oxygen vacancy with incorporated hydrogen near the interface between amorphous Al2O3 and the amorphous InGa3Zn2O8 beneath it, 4.9 Å from interface 1 on the amorphous InGa3Zn2O8 side by TASK (remark: one site in one model; a metastable level in HSE06; the passivant doesn't stay bonded at the defect; the same calculation in HSE06 missed its lab check) => transition level above valence band of amorphous InGa3Zn2O8 (+2/+1) 1.29 eV
oxygen vacancy near the a-HfO2/a-InGa3Zn2O8 interface, a-HfO2 side, 0.9 Å from interface 2, local coordination 2 Hf + 1 Zn by r²SCAN (remark: one site in one model; one charge is only metastable; not converged with the cell's size; a lower structure may be missing; the same calculation in HSE06 missed its lab check) => transition level above valence band of amorphous InGa3Zn2O8 (+2/+1) 2.76 eV, transition level above valence band of amorphous InGa3Zn2O8 (+2/0) 2.39 eV